compound & symmetry & system & theory & remark & result \\
\hline
RhTeS$_{2}$ & C2/m & - & r²SCAN & - & minimum first-shell distance around Rh 2.375 Å; longest Rh–neighbour distance in the first coordination sphere 2.378 Å \\
Rh$_{3}$In & Pm$\bar{3}$m & cell parameters taken from Pt$_{3}$In & vdW-DF & - & N(E) within ~0.2 eV of E$_{F}$ 1.465 states/eV per atom; Fermi velocity averaged over the Fermi surface 2.541 10⁵ m/s \\
Au7Cu & Fm-3m & - & EAM (force field) & - & modulus of rigidity (Hill average) 32.50 GPa; Hill-averaged Young's modulus 91.50 GPa; elastic constant C$_{11}$ 188.5 GPa; elastic constant C$_{12}$ 153.9 GPa; elastic constant C$_{44}$ 49.50 GPa; Hill-averaged Poisson ratio 0.408 \\
RuPt$_{5}$ & Cmmm & cell parameters taken from RuIr$_{5}$ & r²SCAN+rVV10 & - & theoretical electronic band gap 0.0 eV \\
MgAg$_{2}$GeS$_{4}$ & I$\bar{4}$2m & - & r²SCAN+D3(BJ) & - & volume per atom 22 A^3/atom \\
hexagonal Pd$_{2}$Ge & - & - & r²SCAN & - & theoretical electronic band gap 0.0 eV \\
MgFePt$_{2}$ & P4/mmm & +1% (001) biaxial strain & SevenNet-l3i5 (machine-learned potential) & doubtful: it relaxed to a cell whose proportions differ from the given one's by over 8% & minimum optical phonon frequency ω$_{min}$ at the Γ point (imaginary modes negative) 67.72 cm^-1 \\
MoVTe$_{4}$ & P$\bar{6}$m2 & -1.5% uniaxial strain parallel to [1$\bar{1}$00] & HSE & - & theoretical electronic band gap 0.4 eV \\